Formula  Space group  Case  Theory  Remark  Result
tetragonal V3S2  #139  2D slab, 2-layer stack  MS-B86bl  -  density of states within about 0.2 eV of the Fermi energy 0.602 states/eV per atom
Ti3Ga  Pm-3m  (111) surface, 13.7 Å film  HISS  -  density of states within about 0.2 eV of the Fermi energy 0.839 states/eV per atom
YNi2Ga  -  thin film exposing the (11-20) face, thickness t ≈ 12 Å (ordered-cell indices), Al substitution at the outermost Ga sites  DFT (r2SCAN)  -  density of states within about 0.2 eV of the Fermi energy 0.686 states/eV per atom
tetragonal PtNi4Cu4  #139  -  DFT (LDA)  -  density of states within about 0.2 eV of the Fermi energy 1.127 states/eV per atom
PtAl3  Pnma  (100) surface, 10.2 Å film  hybrid DFT (HSE06)  doubtful  density of states within about 0.2 eV of the Fermi energy 0.255 states/eV per atom
Ti5WRu6  -  (001) film, about 13 Å thick ({110} on the underlying cubic axes), with Al for the outermost Ru  DFT (PBEsol)  -  density of states within about 0.2 eV of the Fermi energy 0.586 states/eV per atom
tetragonal La3Si2C2  #139  -  DFT (r2SCAN)  -  density of states within about 0.2 eV of the Fermi energy 0.653 states/eV per atom
tetragonal LaRh2Si2N  #139  -  r2SCAN+SOC  -  density of states within about 0.2 eV of the Fermi energy 0.340 states/eV per atom
monoclinic Pd2AuCu2(001) slab  #12  t_film = 8.6 Å  TASK  -  density of states within about 0.2 eV of the Fermi energy 0.346 states/eV per atom
hexagonal Hf4AuGeN2(11-20) slab  #187  t_film = 8.0 Å  DFT (LDA)  -  density of states within about 0.2 eV of the Fermi energy 0.538 states/eV per atom
rhombohedral PdNiF2  #166  -  DFT (PBEsol)  -  density of states within about 0.2 eV of the Fermi energy 0.740 states/eV per atom; average electron speed at the Fermi level 2.088 10⁵ m/s; spin polarization near the Fermi level 14.23 %; arithmetic mean of the Voigt and Reuss shear moduli 17.75 GPa; Hill Young's modulus EH 47.88 GPa; c11 101.6 GPa
LaFe2Si  -  thin film exposing the (11-20) face, approximately 8 Å thick, indexed in the unit cell of the ordered structure  MS1  -  density of states within about 0.2 eV of the Fermi energy 0.720 states/eV per atom; spin polarization near the Fermi level -13.28 %; largest atomic spin magnetic moment 1.939 μ_B
Zr3TaSi2  Fmm2  (110) surface, 4.5 Å film  hybrid DFT (HSE06)  -  density of states within about 0.2 eV of the Fermi energy 0.698 states/eV per atom
monoclinic YAu8Al2(110) slab  #12  t_film = 4.0 Å  SG4  -  density of states within about 0.2 eV of the Fermi energy 0.348 states/eV per atom
orthorhombic Pd7SnP2(110) slab  #69  t_film = 4.0 Å  hybrid DFT (HSE06)  doubtful  density of states within about 0.2 eV of the Fermi energy 0.371 states/eV per atom
trigonal Cs2BiF6(10-10) slab  #164  t_film = 22.4 Å  HISS  doubtful: the average over energy may be far from the value at the Fermi level itself, and can even change the other way  density of states within about 0.2 eV of the Fermi energy 0.557 states/eV per atom